Simulation summary

We ran PET-OMat-S (machine-learned potential) on the (0001) surface plane of Fe6 Ge4 Li1 [#166] (12.7 Å thick film) (remark: not the ground state) and found that its specific surface energy is 1.34 J/m^2.

When Cs replacing Ba (Cs_Ba) in Ba1 Ni1 O6 Sr1 W1 [#216] (1 of 4 replaced) is calculated with DFT-PBEsol, the lattice constant a is 7.935 Å, the mean dopant–neighbour distance over the 12 closest atoms is 2.874 Å and the change in cell volume per atom is 0.164 %.